Simulation summary

Crystal, Symmetry, Theory, Modulus of elasticity in shear [GPa], Tensile modulus [GPa]
CuCl2, I41/a, r²SCAN+U, 12, 29
HfTa2Si2N6, R-3m, r2SCAN meta-GGA, 103.1, 242
HfMnSi, Pnma, r2SCAN meta-GGA, 105, 251
K2O, P-62m, r2SCAN meta-GGA, 12, 33